beta-Si3N4, O interstitial, charge +1, spin 1/2, about C1 symmetry, nucleus: N with 3 Si at 1.71 to 1.75 Å, 2.7 Å from the atom with the most spin / HSE06 / ¹⁴N A-tensor eigenvalue of smallest magnitude: 3.11 MHz / intermediate-magnitude principal value of the ¹⁴N hyperfine tensor: 3.19 MHz / principal ¹⁴N hyperfine coupling constant of largest magnitude: 9.58 MHz / core-polarization contribution to the ¹⁴N isotropic hyperfine coupling constant: -1.95 MHz